Computed values

compound, system, method, remark, stable charge state at the VBM of GaAs [e], charge state with the lowest formation energy for E_F at the CBM of GaAs [e]
As dangling bond (backed by two Ga and one Al) with S in place of the As near the interface of Al2O3 on As-terminated GaAs(001), "depth 1.0 Å in GaAs from interface 2, between its lower As-terminated (001) face and Al2O3", HSE06, one site in one model; shallow levels aren't counted; the carrier is trapped on other atoms nearby, 2, 0.00
near-interface V_As in a pseudomorphic Al0.25Ga0.75As/GaAs(001) heterostructure, "depth 6.4 Å in GaAs from interface 1, 4 Ga nearest neighbours", TASK, one site in one model; shallow levels aren't counted; the defect moves or rebonds away from this site, 1, -3